Calculated properties

## ordered Ge0.25Si0.75 (P-4m2), vanadium incorporated on the Si sublattice, an ordered alloy, on the 2g site with 2 Si + 2 Ge neighbours at a mean 2.38 Å, in the growth that favours it most, with chemical potentials relative to the elements of -1.39 eV for V and 0 eV for Si
r²SCAN with HSE06 band edges results
remark: not checked against measurements
charge-state +1 formation energy (E_F at the VB maximum): 4.20 eV
charge-state 0 formation energy (E_F at the VB maximum): 3.81 eV
charge-state -1 formation energy (E_F at the VB maximum): 4.03 eV
defect formation energy E^f for a mid-gap Fermi level: 3.57 eV

## Ba1 O3 Ti1 (P4mm), tetragonal perovskite structure, in tension along [100], other stresses relaxed
DFT (r2SCAN) results
remark: in r2SCAN the structure is unstable, or nearly so, even before it's strained
true stress σ at a tensile strain of 1%: 2.13 GPa
true stress σ at a tensile strain of 2.5%: 5.13 GPa
true stress σ at a tensile strain of 5%: 9.40 GPa
true stress σ at a tensile strain of 7.5%: 12.9 GPa
true stress σ at a tensile strain of 10%: 15.6 GPa
true stress σ at a tensile strain of 12.5%: 17.7 GPa

## interstitial C at the Σ7 (321)[-111] symmetric tilt grain boundary in CsCl-type RuAl, one solute atom per 1.00 nm²
RPBE results
remark: not checked against measurements
Rice-Wang change in work of separation per solute atom, solute at its most stable site on either fracture surface (negative if embrittling): -0.41 eV

## gas-phase reaction GeI4 + HF → GeFI3 + HI
ωB97M(2)//PBE0-D3(BJ) results
ΔrH(298 K): 24.0 kJ/mol